First-principles data

Calculations on AlGaNi$_3$Si$_4$ (space group #44) with DFT-r2SCAN yield a volume of 13.4 Å³ per atom.